HfGe2TiO8 (space group C2/m) (+2% biaxial strain in the (010) plane) was studied in DFT (PBEsol), where its mean electron mass equals 0.45 electron masses.
Within r2SCAN meta-GGA, rhombohedral TiSiC₂ (space group R3m) is found to have a mean electron mass of 0.71 electron masses.
Ge3Si3N8 (space group Pm) (-1% biaxial strain in the (001) plane) was studied in PBE+D3(BJ), where its mean electron mass equals 0.37 electron masses.
tetragonal Bi₂OSI₂ (space group P-4m2) was studied in DFT-LDA, where its mean electron mass equals 0.19 electron masses.
Within r2SCAN+D3(BJ), trigonal HfSSe (space group P3m1) (+3% (0001) biaxial strain) (remark: doubtful) is found to have a mean electron mass of 0.64 electron masses.
Within DFT (PBE), trigonal Ga₂AlP₃ (space group P3m1) (remark: doubtful) is found to have a mean electron mass of 0.19 electron masses.
Within AM05, Ag3AsO3 (space group R3c) (-1% biaxial strain in the (0001) plane) is found to have a mean electron mass of 1.09 electron masses.
Within r2SCAN meta-GGA, zinc-blende CdS (space group F-43m) is found to have a mean electron mass of 0.14 electron masses. In experiments on CdS (wurtzite, P63mc), the electron mass is 0.205 m_e (single crystal, exciton magneto-absorption).
Within DFT (PBE), monoclinic CdZnMo₂O₈ (space group P2) (+1.6% (100) biaxial strain) is found to have a mean electron mass of 1.50 electron masses.
Within DFT-LDA, rhombohedral SnPb₄STe₄ (space group R3m) (remark: doubtful) is found to have a mean electron mass of 0.11 electron masses.
monoclinic In₂AlPAs₂ (space group Cm) was studied in vdW-DF, where its mean electron mass equals 0.08 electron masses.
Within GLLB-SC, tetragonal Ba₂ZrTiO₆ (space group P4/mmm) is found to have a mean electron mass of 0.83 electron masses.